Simulation summary

HSE gives CuZn$_2$AlS$_4$ (space group I$\bar{4}$2m) a calculated smallest direct gap of 3.09 eV.
HSE predicts that K$_2$NaScO$_3$ (space group Cmme) has a calculated smallest direct gap of 4.41 eV.
HSE predicts that Th$_3$ZrO$_8$ (space group I$\bar{4}$2m) has a calculated smallest direct gap of 6.10 eV.
HSE gives Ba$_2$PCl (space group R$\bar{3}$m) a calculated smallest direct gap of 1.90 eV.
HSE06+D3 predicts that wurtzite Ge$_{0.5}$Si$_{0.5}$ has a calculated smallest direct gap of 1.17 eV, a ρ of 4.04 g/cc and an energy above the lowest-energy combination of other phases of 31 meV/atom.
HSE predicts that (HF)(NF$_3$) (space group Cmc2$_1$) has a calculated smallest direct gap of 9.03 eV.
HSE predicts that YBr$_4$O(ClO$_2$) (space group Pc) has a calculated smallest direct gap of 2.84 eV.
r²SCAN gives BiBeHBO4(OH) (space group P1) a calculated smallest direct gap of 4.86 eV.
HSE predicts that CsTaS3 (space group Cmc21) has a calculated smallest direct gap of 1.26 eV.
HSE gives Ca2(CN2)F2 (space group P2/m) a calculated smallest direct gap of 5.53 eV and a ρ of 2.51 g/cc.
r²SCAN predicts that ordered Rb$_{0.5}$Na$_{0.5}$IO$_3$ (space group R3) has a calculated smallest direct gap of 3.58 eV.
HSE gives LaBiAl$_2$O$_6$ (space group R3) a calculated smallest direct gap of 4.74 eV and a calculated electronic band gap E$_g$ with SOC included of 4.02 eV.